HISS gives the Ge(Si)-Al(Si) associate in low quartz (SiO₂) (net magnetization 2 μB (q = +1), 1 μB (q = 0), metastable geometry for q = +1) (remark: the pair isn't bound at some charges; such values missed their lab check) an E_em^vert (e⁻ capture, initial q = +1) of 6.80 eV and a vertical photoionisation energy for hole release from charge state +1 of 2.17 eV.
HISS predicts that Nᵢ in zinc-blende SiC (total magnetic moment 0 μB for q = +1 and 1 μB for q = 0) (remark: the spin is unsure; such values missed their lab check) has an E_em^vert (e⁻ capture, initial q = +1) of 0.95 eV, an E_opt (vertical), electron photoionization to the conduction band from charge 0 of 1.96 eV, a classical (Franck-Condon) emission energy for radiative hole capture at charge 0 of 0.79 eV and a vertical photoionisation energy for hole release from charge state +1 of 1.80 eV.
r²SCAN gives the Mnᵢ-Ga(Si) associate in Si (total magnetic moment 5 μB for q = +1 and 4 μB for q = 0) (remark: such energies were too low in their lab check) an E_em^vert (e⁻ capture, initial q = +1) of 0.25 eV, an E_opt (vertical), electron photoionization to the conduction band from charge 0 of 0.37 eV, a classical (Franck-Condon) emission energy for radiative hole capture at charge 0 of 0.40 eV and a vertical photoionisation energy for hole release from charge state +1 of 0.53 eV.
HISS predicts that Bi(Y) in cubic Y₂O₃ in Ia3̄ (Y sublattice position coordinated by 6 O atoms, mean separation 2.28 Å, total spin magnetization 0 μB (charge state +2), 1 μB (charge state +1)) (remark: one charge is never the lowest (negative U); such values missed their lab check) has an E_em^vert (e⁻ capture, initial q = +2) of 2.29 eV and an E_opt (vertical), electron photoionization to the conduction band from charge +1 of 5.29 eV.
HSE gives interstitial C in monoclinic ZrO2 in P21/c (net spin 0 μB at charge 0 and 1 μB at charge -1, in a metastable form at charge 0) (remark: one charge is never the lowest (negative U); such energies were too low in their lab check) an E_em^vert (e⁻ capture, initial q = 0) of 0.15 eV and an E_opt (vertical), electron photoionization to the conduction band from charge -1 of 3.09 eV.
HSE predicts that the Hᵢ-N(O) associate in monoclinic Ga₂O₃ (3-coordinate O site, mean O–Ga bond length 1.91 Å, spin-only moments 1 μB (charge +3) and 0 μB (charge +2), charge +2 in a higher-lying local minimum) (remark: the pair isn't bound at some charges; the host also self-traps holes; such energies were too low in their lab check) has a classical (Franck-Condon) emission energy for radiative hole capture at charge +2 of 0.05 eV and a vertical photoionisation energy for hole release from charge state +3 of 3.39 eV.
DD-r2SCAN predicts that the Hᵢ-Mg(Hf) associate in monoclinic HfO₂ (net magnetization 1 μB (q = -2), 0 μB (q = -3), metastable geometry for q = -2) (remark: one charge is never the lowest (negative U); the pair isn't bound at some charges; the host also self-traps holes; such values missed their lab check) has a classical (Franck-Condon) emission energy for radiative hole capture at charge -3 of 1.81 eV.
HISS gives Mg(Al) in theta-Al₂O₃ (Al sublattice position coordinated by 6 O atoms, mean separation 1.93 Å, total spin magnetization 1 μB (charge state 0), 0 μB (charge state -1)) (remark: such values missed their lab check) an E_em^vert (e⁻ capture, initial q = 0) of 5.05 eV and a vertical photoionisation energy for hole release from charge state 0 of 2.79 eV.
r²SCAN gives Au(Hf) in HfZrO₄ in Pc (total magnetic moment 0 μB for q = -1 and 1 μB for q = -2) (remark: such energies were too low in their lab check) an E_em^vert (e⁻ capture, initial q = -1) of 1.00 eV and an E_opt (vertical), electron photoionization to the conduction band from charge -2 of 3.24 eV.
r²SCAN predicts that Fe on Ti's site in rutile TiO2 in P42/mnm (net spin 5 μB at charge -1 and 4 μB at charge -2) (remark: depends on the cell's size; the host also self-traps holes; such energies were too low in their lab check) has a classical (Franck-Condon) emission energy for radiative hole capture at charge -2 of 1.36 eV.
HSE gives Nᵢ in AlN (total magnetic moment 1 μB for q = +2 and 2 μB for q = +1) (remark: such energies were too low in their lab check) an E_em^vert (e⁻ capture, initial q = +2) of 3.49 eV and a vertical photoionisation energy for hole release from charge state +2 of 2.10 eV.
HISS predicts that S(C) in C in Fd3̄m (total magnetic moment 0 μB for q = +2 and 1 μB for q = +1) (remark: such values missed their lab check) has an E_em^vert (e⁻ capture, initial q = +2) of 2.68 eV, an E_opt (vertical), electron photoionization to the conduction band from charge +1 of 3.72 eV, a classical (Franck-Condon) emission energy for radiative hole capture at charge +1 of 2.30 eV and a vertical photoionisation energy for hole release from charge state +2 of 3.34 eV.